Relaxed structures from a DFT study of the reaction Zr* + 2 Al(C2H5)3(g) → [2 Al in Zr's place, with 2 C2H5 adsorbed]* + Zr(C2H5)4(g) at a top Zr atom (originally bonded to 6 O) on bare monoclinic ZrO2(-111)

They can include metastable forms and reference structures, such as a clean host or a free molecule. Learned potentials proposed many of the starting structures, and made any amorphous part.

A slab (Al2C4H10O72Zr35), relaxed in r2SCAN+rVV10 with the first 36 atoms held:
123
Lattice="11.9703 0 0 -4.9808 11.1149 0 0 0 27.5" pbc="T T F"
O 8.003 3.232 6
O 2.352 6.937 6
O -3.298 10.642 6
O 10.682 0.442 6.446
O 5.031 4.147 6.446
O -0.619 7.852 6.446
O 4.436 0.532 6.537
O -1.214 4.237 6.537
O 5.106 7.942 6.537
O 8.232 0.659 6.926
Zr 9.528 2.347 6.899
O 2.582 4.364 6.926
Zr 3.877 6.052 6.899
O -3.069 8.069 6.926
Zr -1.773 9.757 6.899
O 1.8 2.027 7.142
O 8.12 5.732 7.142
O 2.47 9.437 7.142
Zr 3.832 2.599 7.155
Zr -1.819 6.304 7.155
Zr 4.501 10.009 7.155
Zr 6.307 0.128 7.431
Zr 0.589 0.353 7.428
Zr 0.657 3.833 7.431
Zr 6.909 4.058 7.428
Zr 6.976 7.538 7.431
Zr 1.258 7.763 7.428
O 5.876 2.143 7.948
O 0.226 5.848 7.948
O 6.546 9.553 7.948
O -0.562 2.257 8.149
O 5.758 5.962 8.149
O 0.108 9.667 8.149
O 8.593 3.098 8.498
O 2.943 6.803 8.498
O -2.708 10.508 8.498
O 3.783 3.005 9.127
O -1.879 6.657 9.14
O 4.451 10.379 9.14
O 6.691 0.211 9.504
O 1.042 3.912 9.51
O 7.373 7.616 9.521
O 0.268 0.311 9.725
O 6.565 4.025 9.734
O 0.913 7.717 9.729
Zr 6.195 9.48 10.047
O 4.239 0.478 10.126
Zr 5.551 2.075 10.063
Zr -0.12 5.772 10.061
O 4.921 7.883 10.188
Zr -0.275 2.284 10.268
O -1.381 4.15 10.263
Zr 6.061 5.995 10.31
Zr 0.405 9.701 10.287
Zr 8.603 3.569 10.532
Zr 2.961 7.33 10.516
Zr -2.661 11.01 10.469
O 9.736 1.723 10.562
Zr 2.81 3.87 10.739
O 4.112 5.448 10.65
O -1.553 9.132 10.651
Zr 8.427 0.173 10.775
Zr -2.852 7.518 10.767
O 2.476 9.32 11.042
O 1.826 1.909 11.071
O 8.146 5.56 11.114
O 7.301 2.006 11.25
O 1.648 5.685 11.288
O -4.003 9.415 11.305
O 4.482 2.916 11.663
O -1.124 6.587 11.667
O 5.256 10.369 11.671
O 0.448 10.396 12.24
O -0.279 2.458 12.312
O 6.177 6.606 12.299
O 2.588 0.009 12.621
O 3.339 7.354 12.658
O 9.05 3.588 12.814
O 8.089 0.062 12.861
O 2.391 3.821 12.89
O -3.154 7.504 12.873
O 0.883 7.734 13.015
Zr 1.534 1.784 13.208
O 6.526 3.956 13.303
Zr 2.145 9.318 13.298
Zr 7.891 5.55 13.402
Zr 2.077 5.861 13.379
Zr -3.61 9.518 13.368
Zr 7.649 2.104 13.604
Al 10.528 2.847 13.558
Zr 4.534 3.376 13.634
Zr -1.041 7.264 13.601
Zr 5.206 10.642 13.653
O 0.321 0.225 13.838
O 5.693 1.599 13.839
Zr 5.207 7.237 13.897
O 6.498 8.943 13.924
Zr -0.488 11.037 13.863
O 9.666 1.445 14.185
O 3.958 5.411 14.239
O -1.716 9.173 14.223
O 4.008 9.127 14.344
O 3.253 1.81 14.352
O -2.101 5.677 14.437
O 0.464 5.983 14.626
O -0.318 3.371 14.742
O 0.984 10.041 14.741
O 6.742 6.308 14.798
Al -0.729 4.907 15.434
C 7.537 2.778 15.784
H 5.881 4.199 15.783
H 8.32 3.514 16.03
H 5.412 2.51 16.192
H 7.838 1.871 16.333
C 6.19 3.278 16.3
H -2.433 6.902 17.055
H -0.759 7.454 17.081
C -0.987 5.285 17.328
H 6.188 3.549 17.362
C -1.459 6.736 17.524
H -1.711 4.599 17.781
H -0.052 5.122 17.877
H -1.558 7.013 18.578

A slab (Al2C4H10O72Zr35), relaxed in r2SCAN+rVV10 with the first 36 atoms held:
123
Lattice="11.9703 0 0 -4.9808 11.1149 0 0 0 27.5" pbc="T T F"
O 8.003 3.232 6
O 2.352 6.937 6
O -3.298 10.642 6
O 10.682 0.442 6.446
O 5.031 4.147 6.446
O -0.619 7.852 6.446
O 4.436 0.532 6.537
O -1.214 4.237 6.537
O 5.106 7.942 6.537
O 8.232 0.659 6.926
Zr 9.528 2.347 6.899
O 2.582 4.364 6.926
Zr 3.877 6.052 6.899
O -3.069 8.069 6.926
Zr -1.773 9.757 6.899
O 1.8 2.027 7.142
O 8.12 5.732 7.142
O 2.47 9.437 7.142
Zr 3.832 2.599 7.155
Zr -1.819 6.304 7.155
Zr 4.501 10.009 7.155
Zr 6.307 0.128 7.431
Zr 0.589 0.353 7.428
Zr 0.657 3.833 7.431
Zr 6.909 4.058 7.428
Zr 6.976 7.538 7.431
Zr 1.258 7.763 7.428
O 5.876 2.143 7.948
O 0.226 5.848 7.948
O 6.546 9.553 7.948
O -0.562 2.257 8.149
O 5.758 5.962 8.149
O 0.108 9.667 8.149
O 8.593 3.098 8.498
O 2.943 6.803 8.498
O -2.708 10.508 8.498
O 3.783 3.005 9.127
O -1.879 6.656 9.141
O 4.45 10.378 9.14
O 6.691 0.212 9.505
O 1.042 3.912 9.509
O 7.372 7.615 9.521
O 0.269 0.309 9.724
O 6.565 4.025 9.733
O 0.913 7.717 9.729
Zr 6.194 9.48 10.047
O 4.239 0.478 10.126
Zr 5.551 2.075 10.063
Zr -0.12 5.771 10.06
O 4.921 7.883 10.191
Zr -0.274 2.282 10.264
O -1.38 4.15 10.264
Zr 6.061 5.995 10.311
Zr 0.405 9.701 10.287
Zr 8.603 3.569 10.531
Zr 2.96 7.329 10.516
Zr -2.661 11.01 10.471
O 9.733 1.723 10.555
Zr 2.81 3.87 10.739
O 4.111 5.448 10.65
O -1.553 9.131 10.653
Zr 8.427 0.174 10.776
Zr -2.853 7.517 10.768
O 2.476 9.321 11.043
O 1.827 1.909 11.072
O 8.146 5.56 11.114
O 7.301 2.007 11.251
O 1.647 5.685 11.288
O -4.003 9.414 11.306
O 4.483 2.917 11.664
O -1.126 6.582 11.668
O 5.257 10.371 11.672
O 0.449 10.4 12.24
O -0.288 2.434 12.304
O 6.178 6.602 12.3
O 2.586 0.01 12.623
O 3.338 7.354 12.659
O 9.052 3.591 12.818
O 8.091 0.064 12.863
O 2.389 3.821 12.888
O -3.153 7.502 12.876
O 0.881 7.736 13.007
Zr 1.528 1.787 13.212
O 6.528 3.955 13.308
Zr 2.144 9.319 13.297
Zr 7.889 5.551 13.406
Zr 2.077 5.861 13.379
Zr -3.61 9.518 13.368
Zr 7.649 2.106 13.609
Al 10.529 2.844 13.551
Zr 4.533 3.375 13.634
Zr -1.039 7.264 13.599
Zr 5.207 10.644 13.654
O 0.323 0.223 13.847
O 5.693 1.598 13.842
Zr 5.206 7.238 13.897
O 6.497 8.943 13.921
Zr -0.488 11.037 13.862
O 9.669 1.449 14.191
O 3.959 5.41 14.236
O -1.716 9.171 14.225
O 4.008 9.128 14.344
O 3.251 1.812 14.352
O -2.099 5.683 14.46
O 0.467 5.996 14.631
O -0.292 3.38 14.706
O 0.981 10.036 14.741
O 6.738 6.308 14.799
Al -0.718 4.904 15.43
C 7.537 2.775 15.789
H 5.89 4.207 15.789
H 8.323 3.507 16.037
H 5.408 2.52 16.189
H 7.832 1.866 16.338
C 6.191 3.281 16.303
H 6.189 3.547 17.366
C -0.82 5.099 17.366
H 1.237 5.782 17.648
H -1.277 6.061 17.63
H 1.05 4.039 17.788
H -1.484 4.339 17.794
C 0.57 4.996 18.014
H 0.536 5.085 19.104

A slab (Al2C4H10O72Zr35), relaxed in r2SCAN+rVV10 with the first 36 atoms held:
123
Lattice="11.9703 0 0 -4.9808 11.1149 0 0 0 27.5" pbc="T T F"
O 8.003 3.232 6
O 2.352 6.937 6
O -3.298 10.642 6
O 10.682 0.442 6.446
O 5.031 4.147 6.446
O -0.619 7.852 6.446
O 4.436 0.532 6.537
O -1.214 4.237 6.537
O 5.106 7.942 6.537
O 8.232 0.659 6.926
Zr 9.528 2.347 6.899
O 2.582 4.364 6.926
Zr 3.877 6.052 6.899
O -3.069 8.069 6.926
Zr -1.773 9.757 6.899
O 1.8 2.027 7.142
O 8.12 5.732 7.142
O 2.47 9.437 7.142
Zr 3.832 2.599 7.155
Zr -1.819 6.304 7.155
Zr 4.501 10.009 7.155
Zr 6.307 0.128 7.431
Zr 0.589 0.353 7.428
Zr 0.657 3.833 7.431
Zr 6.909 4.058 7.428
Zr 6.976 7.538 7.431
Zr 1.258 7.763 7.428
O 5.876 2.143 7.948
O 0.226 5.848 7.948
O 6.546 9.553 7.948
O -0.562 2.257 8.149
O 5.758 5.962 8.149
O 0.108 9.667 8.149
O 8.593 3.098 8.498
O 2.943 6.803 8.498
O -2.708 10.508 8.498
O 3.79 3.009 9.125
O -1.877 6.672 9.139
O 4.449 10.377 9.14
O 6.698 0.222 9.508
O 1.041 3.915 9.507
O 7.371 7.619 9.521
O 0.266 0.308 9.724
O 6.564 4.02 9.742
O 0.913 7.725 9.725
Zr 6.195 9.479 10.044
O 4.238 0.477 10.102
Zr 5.559 2.072 10.062
Zr -0.125 5.777 10.058
O -1.386 4.156 10.24
O 4.92 7.88 10.189
Zr -0.278 2.284 10.258
Zr 6.062 5.997 10.317
Zr 0.402 9.708 10.291
Zr 8.603 3.578 10.541
Zr 2.958 7.335 10.515
Zr -2.658 11.014 10.469
O 9.734 1.725 10.562
Zr 2.804 3.871 10.724
O 4.114 5.443 10.666
O -1.544 9.135 10.676
Zr 8.429 0.176 10.784
Zr -2.857 7.516 10.772
O 2.47 9.325 11.046
O 1.826 1.909 11.058
O 8.14 5.572 11.109
O 7.302 2.008 11.29
O 1.645 5.695 11.278
O -4.001 9.414 11.303
O 4.466 2.88 11.655
O -1.133 6.577 11.669
O 5.257 10.364 11.667
O 0.467 10.473 12.237
O -0.267 2.497 12.289
O 6.18 6.619 12.305
O 2.592 0.02 12.616
O 3.335 7.36 12.662
O 9.056 3.616 12.774
O 8.098 0.058 12.868
O 2.389 3.836 12.867
O -3.155 7.505 12.884
O 0.871 7.76 12.984
Zr 1.525 1.796 13.197
O 6.496 3.975 13.258
Zr 2.147 9.329 13.299
Zr 7.884 5.54 13.425
Zr 2.072 5.871 13.368
Zr -3.607 9.525 13.363
Al 10.53 2.886 13.527
Zr 7.648 2.122 13.618
Zr 4.519 3.401 13.595
Zr -1.042 7.28 13.594
Zr 5.21 10.646 13.645
O 0.322 0.231 13.823
Zr 5.21 7.244 13.902
O 6.503 8.947 13.933
Zr -0.486 11.066 13.862
O 5.694 1.669 13.997
O 9.706 1.457 14.115
O 3.95 5.408 14.238
O -1.708 9.196 14.216
O 3.239 1.832 14.334
O 4.005 9.131 14.35
O -2.092 5.702 14.466
O 0.472 6.018 14.624
O -0.302 3.4 14.705
O 0.972 10.046 14.737
O 6.727 6.298 14.811
Al -0.713 4.925 15.429
H 7.563 0.803 15.5
C 7.91 3.016 15.695
H 8.864 3.449 16
H 7.117 3.683 16.039
C 7.752 1.604 16.262
H 8.647 1.258 16.778
H 6.888 1.503 16.92
C -0.787 5.089 17.371
H 1.382 5.214 17.653
H -0.993 6.129 17.656
H 0.744 3.582 17.78
H -1.621 4.511 17.783
C 0.531 4.628 18.015
H 0.525 4.72 19.105

A slab (Al2C4H10O72Zr35), relaxed in r2SCAN+rVV10 with the first 36 atoms held:
123
Lattice="11.9703 0 0 -4.9808 11.1149 0 0 0 27.5" pbc="T T F"
O 8.003 3.232 6
O 2.352 6.937 6
O -3.298 10.642 6
O 10.682 0.442 6.446
O 5.031 4.147 6.446
O -0.619 7.852 6.446
O 4.436 0.532 6.537
O -1.214 4.237 6.537
O 5.106 7.942 6.537
O 8.232 0.659 6.926
Zr 9.528 2.347 6.899
O 2.582 4.364 6.926
Zr 3.877 6.052 6.899
O -3.069 8.069 6.926
Zr -1.773 9.757 6.899
O 1.8 2.027 7.142
O 8.12 5.732 7.142
O 2.47 9.437 7.142
Zr 3.832 2.599 7.155
Zr -1.819 6.304 7.155
Zr 4.501 10.009 7.155
Zr 6.307 0.128 7.431
Zr 0.589 0.353 7.428
Zr 0.657 3.833 7.431
Zr 6.909 4.058 7.428
Zr 6.976 7.538 7.431
Zr 1.258 7.763 7.428
O 5.876 2.143 7.948
O 0.226 5.848 7.948
O 6.546 9.553 7.948
O -0.562 2.257 8.149
O 5.758 5.962 8.149
O 0.108 9.667 8.149
O 8.593 3.098 8.498
O 2.943 6.803 8.498
O -2.708 10.508 8.498
O 3.788 2.996 9.121
O -1.879 6.676 9.139
O 4.44 10.363 9.148
O 6.7 0.214 9.519
O 1.041 3.908 9.501
O 7.368 7.623 9.515
O 0.264 0.299 9.729
O 6.565 4.011 9.731
O 0.913 7.725 9.73
Zr 6.194 9.474 10.047
O 4.245 0.471 10.137
Zr 5.565 2.072 10.059
Zr -0.111 5.779 10.07
O -1.388 4.162 10.236
O 4.919 7.874 10.196
Zr -0.271 2.277 10.252
Zr 6.053 5.992 10.288
Zr 0.397 9.707 10.288
O 9.725 1.716 10.55
Zr 8.619 3.569 10.521
Zr 2.955 7.315 10.53
Zr -2.666 11.022 10.492
Zr 2.795 3.859 10.724
O 4.117 5.435 10.665
O -1.559 9.139 10.661
Zr 8.432 0.158 10.801
Zr -2.846 7.519 10.769
O 1.802 1.915 11.082
O 8.128 5.572 11.071
O 2.44 9.301 11.088
O 7.322 2.004 11.3
O 1.648 5.693 11.282
O -4.006 9.394 11.315
O 4.47 2.86 11.626
O -1.109 6.621 11.664
O 5.249 10.362 11.679
O -0.314 2.507 12.255
O 6.179 6.605 12.296
O 0.411 10.318 12.287
O 2.558 0.019 12.631
O 3.367 7.396 12.684
O 9.086 3.709 12.829
O 8.086 0.04 12.896
O 2.445 3.797 12.858
O -3.148 7.466 12.919
O 6.485 3.942 13.153
Zr 1.454 1.856 13.274
Zr 7.748 5.511 13.31
O 0.886 7.591 13.317
Zr 2.128 9.286 13.354
Zr -3.627 9.544 13.373
Zr 2.215 5.798 13.455
Zr 7.661 2.123 13.598
Al 10.568 2.947 13.551
Zr 4.516 3.343 13.573
Zr -1.089 7.321 13.613
Zr 5.188 10.668 13.659
O 0.286 0.228 13.838
O 5.707 1.627 13.94
Zr 5.209 7.274 13.907
O 6.478 8.955 13.914
Zr -0.516 11.045 13.89
O 9.708 1.518 14.114
O 4.142 5.358 14.157
O 3.234 1.806 14.348
O -1.771 9.224 14.285
O 3.998 9.155 14.396
O -0.016 3.231 14.595
O -1.432 5.693 14.606
O 6.759 6.312 14.779
O 0.959 10.054 14.772
O 1.313 5.616 15.115
H 7.578 0.854 15.506
Al -0.142 4.739 15.55
C 7.804 3.081 15.653
H 8.724 3.591 15.948
H 6.967 3.709 15.964
C 7.725 1.68 16.253
H 8.635 1.396 16.78
H 6.863 1.546 16.909
H -0.799 2.356 17.459
C -0.414 4.511 17.475
H 9.742 3.33 17.769
H 0.609 4.496 17.877
H -0.869 5.405 17.916
C -1.156 3.26 17.963
H -1.041 3.098 19.039

A slab (Al2C4H10O72Zr35), relaxed in r2SCAN+rVV10 with the first 36 atoms held:
123
Lattice="11.9703 0 0 -4.9808 11.1149 0 0 0 27.5" pbc="T T F"
O 8.003 3.232 6
O 2.352 6.937 6
O -3.298 10.642 6
O 10.682 0.442 6.446
O 5.031 4.147 6.446
O -0.619 7.852 6.446
O 4.436 0.532 6.537
O -1.214 4.237 6.537
O 5.106 7.942 6.537
O 8.232 0.659 6.926
Zr 9.528 2.347 6.899
O 2.582 4.364 6.926
Zr 3.877 6.052 6.899
O -3.069 8.069 6.926
Zr -1.773 9.757 6.899
O 1.8 2.027 7.142
O 8.12 5.732 7.142
O 2.47 9.437 7.142
Zr 3.832 2.599 7.155
Zr -1.819 6.304 7.155
Zr 4.501 10.009 7.155
Zr 6.307 0.128 7.431
Zr 0.589 0.353 7.428
Zr 0.657 3.833 7.431
Zr 6.909 4.058 7.428
Zr 6.976 7.538 7.431
Zr 1.258 7.763 7.428
O 5.876 2.143 7.948
O 0.226 5.848 7.948
O 6.546 9.553 7.948
O -0.562 2.257 8.149
O 5.758 5.962 8.149
O 0.108 9.667 8.149
O 8.593 3.098 8.498
O 2.943 6.803 8.498
O -2.708 10.508 8.498
O 3.776 2.96 9.138
O -1.872 6.68 9.133
O 4.441 10.366 9.135
O 6.693 0.225 9.517
O 1.05 3.923 9.5
O 7.373 7.609 9.516
O 0.25 0.309 9.746
O 6.574 4.003 9.747
O 0.906 7.723 9.721
Zr -0.105 5.778 10.038
Zr 5.55 2.071 10.057
Zr 6.206 9.478 10.054
O 4.244 0.479 10.188
O -1.421 4.194 10.157
O 4.928 7.871 10.168
Zr -0.282 2.314 10.295
Zr 6.052 5.987 10.294
Zr 0.385 9.709 10.285
Zr 8.632 3.578 10.536
Zr 2.975 7.334 10.502
Zr -2.689 11.021 10.516
O 9.753 1.711 10.611
O 4.108 5.421 10.615
O -1.57 9.146 10.612
Zr 2.797 3.847 10.743
Zr 8.45 0.125 10.763
Zr -2.849 7.544 10.755
O 1.762 1.897 11.111
O 8.139 5.559 11.113
O 2.422 9.306 11.07
O 7.31 1.987 11.335
O 1.667 5.71 11.26
O -4.006 9.39 11.296
O -1.068 6.688 11.639
O 4.53 2.914 11.658
O 5.192 10.291 11.662
O -0.185 3.022 12.217
O 6.114 6.557 12.293
O 0.392 10.241 12.31
O 3.284 7.348 12.621
O -2.421 11.091 12.657
O 8.096 0.046 12.842
O 9.1 3.534 12.773
O 2.465 3.796 12.853
O -3.167 7.493 12.863
Zr 1.324 1.902 13.289
Zr 2.066 5.809 13.336
O 6.559 3.884 13.449
Zr 7.809 5.533 13.364
Zr 2.089 9.279 13.38
Zr -3.614 9.501 13.372
O 0.16 0.228 13.492
Zr 7.698 2.053 13.454
Al -1.089 3.938 13.536
Zr 4.495 3.321 13.624
Zr -1.106 7.057 13.615
O 0.141 5.277 13.726
O 0.922 7.605 13.681
Zr 5.154 10.622 13.679
O 5.738 1.592 13.948
Zr 5.165 7.224 13.902
O 6.468 8.94 13.938
Zr -0.546 10.996 13.903
O -2.222 5.444 14.218
O 3.208 1.809 14.324
O 3.948 5.375 14.257
O -1.732 9.123 14.258
O 3.966 9.082 14.359
O 9.387 1.315 14.518
O -0.21 2.745 14.662
O 6.702 6.323 14.791
O 0.997 10.119 14.795
H 8.116 3.645 15.457
H 1.39 0.02 15.703
Al 10.623 1.868 15.736
H 5.941 10.313 16.053
C 11.313 0.135 16.492
H 7.629 2.253 16.458
C 8.153 3.217 16.473
C -4.125 11.085 16.665
C 9.607 3.078 16.937
H 10.057 4.076 16.987
H 7.545 3.906 17.068
H -3.84 10.14 17.137
H 1.283 0.777 17.265
H 10.85 0.108 17.489
H 9.614 2.699 17.965
